{"formula": "Al-doped monoclinic Hf₀.₅Zr₀.₅O₂ (P21/c) with Al on 6.25% of cation sites and charge-compensating vacancies on 1.56% of O sites", "case": "εxx = εyy = +2% referred to the polar phase's (001) plane, this phase's own lowest-energy orientation, one SQS realization, Hf₁₅Zr₁₅Al₂O₆₃", "xc": "PBEsol", "remark": "not checked against measurements", "theoretical band gap (counting any defect levels) [eV]": 3.8}
{"formula": "rutile cell of 12 TiO₂ formula units with 2 Ti replaced with Lu and 1 O atom removed", "case": "lowest in energy of the configurations tested, no applied stress, space group Pm", "xc": "HSE06 on r2SCAN+rVV10 geometries", "remark": "not checked against measurements; the rutile cell can't hold a distortion that may lower it; 4f levels left out", "theoretical band gap [eV]": 3.6}
{"formula": "ZB Al₀.₇₅Sc₀.₂₅N containing 8.33% lanthanum (cation basis)", "case": "0 GPa, Al₃₂Sc₁₂La₄N₄₈ quasirandom supercell, single configuration", "xc": "LDA", "remark": "the same calculation in HSE06 missed its lab check", "theoretical band gap (counting any defect levels) [eV]": 2.4}
{"formula": "rutile phase of TiO₂", "case": "(100) film at -3% biaxial strain, space group Pnnm", "xc": "LDA", "remark": "not checked against measurements", "theoretical band gap [eV]": 2.1}
{"formula": "polar orthorhombic (Pca21) HfO₂", "case": "+1% biaxially strained (011) film, homogeneous polarization reversal by polar/spacer layer interchange", "xc": "HSE06 on r2SCAN+rVV10 geometries", "theoretical band gap (at the transition state) [eV]": 6.4}
{"formula": "HfO₂ with the monoclinic P21/c structure and dual cation substitution by Al (6.25%) and Ta (6.25%)", "case": "εxx = εyy = 0% referred to the polar phase's (001) plane, this phase's own lowest-energy orientation, one SQS realization, Hf₂₈Al₂Ta₂O₆₄", "xc": "HSE06 on r2SCAN+rVV10 geometries", "remark": "not checked against measurements", "theoretical band gap (counting any defect levels) [eV]": 5.3}
{"formula": "layered hexagonal AlN co-doped with 12.5 cat% Be and 12.5 cat% Si, held flat", "case": "0 GPa, Al₃₆Be₆Si₆N₄₈ quasirandom supercell, single configuration", "xc": "HSE06 on r2SCAN+rVV10 geometries", "remark": "this method missed its lab check", "theoretical band gap (counting any defect levels) [eV]": 4.2}
{"formula": "180° wall with an (110) wall plane in the polar o-phase (Pca2_1) of Hf₀.₅Zr₀.₅O₂", "case": "with the tetragonal pattern kept and the polar layers shifted by half a cell, cations ordered in planes that alternate along a", "xc": "HSE06 on r2SCAN+rVV10 geometries", "remark": "not checked against measurements", "theoretical band gap (of a single domain, on the supercell's k-mesh) [eV]": 5.8, "theoretical band gap (with the walls, on the supercell's k-mesh) [eV]": 5.8, "valence band edge relative to a single domain's [eV]": 0.04, "conduction band edge relative to a single domain's [eV]": 0.04}
{"formula": "Zn,W-codoped polar orthorhombic ZrO₂ (Pca2₁) with 3.12% Zn and 3.12% W on the cation sites", "case": "0 GPa, Zr₃₀ZnWO₆₄ quasirandom supercell, single configuration", "xc": "PBEsol", "remark": "not checked against measurements", "theoretical band gap (counting any defect levels) [eV]": 2.5}
{"formula": "erbium-doped ZrO₂ in the polar Pca2_1 phase, Er on 6.25% of cation sites with compensating V_O on 1.56% of O sites", "case": "(111) thin film under +2% biaxial strain, one quasirandom Zr₃₀Er₂O₆₃ supercell", "xc": "r²SCAN", "remark": "not checked against measurements; 4f levels left out", "theoretical band gap (counting any defect levels) [eV]": 3.9}
{"formula": "antipolar Pbca phase of ZrO₂ with 6.25% Ti substitution on the cation sublattice", "case": "εxx = εyy = -1% referred to the polar phase's (111) plane, this phase's own lowest-energy orientation, one SQS realization, Zr₃₀Ti₂O₆₄", "xc": "PBEsol", "remark": "not checked against measurements", "theoretical band gap (counting any defect levels) [eV]": 3.0}
{"formula": "Y-doped m-HfO₂ (P21/c, 12.5% cation substitution, 3.12% of O sites vacant for charge compensation, dopants filling successive cation planes normal to the polar-phase c axis)", "case": "supercell of Hf₂₈Y₄O₆₂, σij = 0 for all components", "xc": "HSE06", "remark": "not checked against measurements", "theoretical band gap (counting any defect levels) [eV]": 5.2}
{"formula": "180° wall between polar domains on the (213̄0) plane of wurtzite GaN", "case": "an IDB* broken by a kink at every 2.5 cells, which steps forward by shifting these kinks along, with both directions across the polar axis strained by +1%", "xc": "r2SCAN+rVV10", "remark": "not checked against measurements; small changes of the gap are unreliable", "theoretical band gap (of a single domain, on the supercell's k-mesh) [eV]": 2.3, "theoretical band gap (with the walls, on the supercell's k-mesh) [eV]": 2.2, "valence band edge relative to a single domain's [eV]": 0.05, "conduction band edge relative to a single domain's [eV]": 0.02}
{"formula": "Ba-doped monoclinic ZrO₂ (P21/c) with Ba on 3.12% of cation sites and charge-compensating vacancies on 1.56% of O sites", "case": "εxx = εyy = +1% referred to the polar phase's (001) plane, this phase's own lowest-energy orientation, one SQS realization, Zr₃₁BaO₆₃", "xc": "LDA", "remark": "not checked against measurements", "theoretical band gap (counting any defect levels) [eV]": 3.6}
{"formula": "Ca₂TiO₄ member of the Ruddlesden-Popper homologous series", "case": "(001) epitaxial film at a biaxial misfit strain of +2%, P42/ncm phase", "xc": "DD-PBE0 on r2SCAN+rVV10 geometries", "remark": "not checked against measurements", "theoretical band gap [eV]": 4.0}
{"formula": "polar orthorhombic (Pca21) ZrO2", "case": "(111) film at +1% biaxial strain, uniform polarization reversal with the polar and spacer layers swapping roles", "xc": "HSE06 on r2SCAN+rVV10 geometries", "theoretical band gap (at the transition state) [eV]": 5.8}
{"formula": "Y,Nb co-doped antipolar orthorhombic Pbca ZrO₂ with 3.12% Y and 3.12% Nb on the cation sites", "case": "0 GPa, Zr₃₀YNbO₆₄ quasirandom supercell, single configuration", "xc": "HSE06 on r2SCAN+rVV10 geometries", "remark": "not checked against measurements", "theoretical band gap (counting any defect levels) [eV]": 4.7}
{"formula": "SrTiO₃ perovskite (1 In replacing Ti, 1 H interstitial, 8-f.u. cell)", "case": "most stable configuration found, fully relaxed cell, P1 symmetry", "xc": "HSE06 on r2SCAN+rVV10 geometries", "remark": "not checked against measurements", "theoretical band gap [eV]": 3.6}
{"formula": "polar orthorhombic (Pca21) ZrO2 with Lu on 6.25% of the cation sites and Ta on 6.25% of the cation sites", "case": "stress-free, one quasi-random Zr28Lu2Ta2O64 cell, uniform polarization reversal through the tetragonal structure", "xc": "HSE06 on r2SCAN+rVV10 geometries", "theoretical band gap (at the transition state) [eV]": 5.4}
{"formula": "ZnO with 33.3% cation-site Mg doping in the layered-hexagonal (h-BN-type) phase, layers held planar", "case": "0 GPa, Zn₃₂Mg₁₆O₄₈ quasirandom supercell, single configuration", "xc": "HSE06 on r2SCAN+rVV10 geometries", "remark": "this method missed its lab check", "theoretical band gap (counting any defect levels) [eV]": 3.2}
{"formula": "GaN with 8.33% cation-site Y doping in the layered-hexagonal (h-BN-type) phase, layers held planar", "case": "-1% biaxial strain relative to the wurtzite phase's (0001) plane, one Ga₄₄Y₄N₄₈ SQS cell", "xc": "LDA", "remark": "the same calculation in HSE06 missed its lab check", "theoretical band gap (counting any defect levels) [eV]": 2.1}
{"formula": "non-polar orthorhombic (Pbcn) HfO2 with uncompensated vacancies on 3.12% of the O sites", "case": "stress-free, Hf32O62 cell", "xc": "HSE06 on r2SCAN+rVV10 geometries", "remark": "not checked against measurements", "theoretical band gap (counting any defect levels) [eV]": 2.0}
{"formula": "a (001) superlattice of anatase TiO2 and SnO2", "case": "1 and 1 cation planes in turn, stress-free, space group I-4m2", "xc": "G0W0@PBEsol on r2SCAN+rVV10 geometries", "remark": "not checked against measurements", "theoretical band gap [eV]": 4.4}
{"formula": "Y-doped monoclinic HfO₂ (P21/c) with Y on 12.5% of cation sites and charge-compensating vacancies on 3.12% of O sites", "case": "0 GPa, Hf₂₈Y₄O₆₂ quasirandom supercell, single configuration", "xc": "HSE06 on r2SCAN+rVV10 geometries", "remark": "not checked against measurements", "theoretical band gap (counting any defect levels) [eV]": 5.3}
{"formula": "monoclinic (P21/c) ZrO2 with S on 6.25% of the anion sites", "case": "supercell of Zr₃₂O₆₀S₄, σij = 0 for all components", "xc": "PBEsol", "remark": "not checked against measurements", "theoretical band gap (counting any defect levels) [eV]": 2.1}
{"formula": "wurtzite GaN containing 16.7 at.% lutetium relative to total cations", "case": "(0001) thin film under -2% biaxial strain, one quasirandom Ga₄₀Lu₈N₄₈ supercell", "xc": "PBEsol", "remark": "the same calculation in HSE06 missed its lab check", "theoretical band gap (counting any defect levels) [eV]": 2.1}
{"formula": "ZB Al₀.₈₃Sc₀.₁₇N containing 8.33% indium (cation basis)", "case": "0 GPa, Al₃₆Sc₈In₄N₄₈ quasirandom supercell, single configuration", "xc": "HSE06 on r2SCAN+rVV10 geometries", "remark": "this method missed its lab check", "theoretical band gap (counting any defect levels) [eV]": 4.2}
{"formula": "wurtzite AlN with compensating vacancies on 2.08% of the cation sites and compensating vacancies on 2.08% of the N sites", "case": "stress-free, Al47N47 cell", "xc": "HSE06", "remark": "this method missed its lab check", "theoretical band gap (counting any defect levels) [eV]": 2.5}
{"formula": "wurtzite AlN containing 50 at.% lutetium relative to total cations", "case": "stress-free, one Al₂₄Lu₂₄N₄₈ SQS, most favourable unconstrained ferroelectric reversal path identified in a cell of 48 f.u.", "xc": "HSE06 on r2SCAN+rVV10 geometries", "theoretical band gap (at the transition state) [eV]": 3.0}
{"formula": "polar orthorhombic (Pca21) HfO2 with Sc on 12.5% of the cation sites and F on 6.25% of the anion sites", "case": "stress-free, one quasi-random Hf28Sc4O60F4 cell, uniform polarization reversal with the polar and spacer layers swapping roles", "xc": "HSE06 on r2SCAN+rVV10 geometries", "remark": "another path to the same state is lower", "theoretical band gap (at the transition state) [eV]": 6.6}
{"formula": "m-phase Hf₀.₅Zr₀.₅O₂ (P21/c) with a germanium content of 6.25% of all cations", "case": "εxx = εyy = +3% referred to the polar phase's (001) plane, this phase's own lowest-energy orientation, one SQS realization, Hf₁₅Zr₁₅Ge₂O₆₄", "xc": "PBEsol", "remark": "not checked against measurements", "theoretical band gap (counting any defect levels) [eV]": 3.5}
{"formula": "(La, Al) co-substituted perovskite SrTiO₃ (1 La on Sr sites and 1 Al on Ti sites per 4 formula units)", "case": "lowest-energy arrangement considered, -3% biaxial epitaxial strain, (001) film, SG P2", "xc": "DD-PBE0 on r2SCAN+rVV10 geometries", "remark": "not checked against measurements; for one orientation of the dopants", "theoretical band gap [eV]": 3.7}